Calculated properties

| formula | symmetry | system | experiment | method | result |
|---|---|---|---|---|---|
| iron(III) arsenate | #20 | - | FeAsO4 (monoclinic, P21/c): density 4.32 g/cm³ (single crystal, specific gravity) | r²SCAN+U+rVV10 | crystal density 3.64 g cm⁻³; ΔE vs. competing phases 94 meV atom⁻¹ |
| Fe2Ti4Mg | #139 | (110)-oriented surface | - | r²SCAN | E_vac − EF 4.16 eV |
| Au2Sr3O4 | #164 | - | - | r²SCAN | crystal density 6.35 g cm⁻³; ΔE vs. competing phases 146 meV atom⁻¹; atomization energy per atom 4.58 eV per atom |
| rock-salt manganese mononitride | #225 | reaction: uptake_O2 | - | the RPA on a reaction (on r²SCAN's orbitals) | RPA energy released on O2 uptake 5.92 eV per molecule |